DFT results

monoclinic HfO2 [P21/c], B on Hf's site, net spin 1 μB at charge 0 and 0 μB at charge -1 | DFT (r2SCAN) (remark: it has rearranged away from the named sites; such barriers missed their lab check, and real ones can be far lower) | classical activation energy for electron capture at charge 0, from the CC diagram 1.41 eV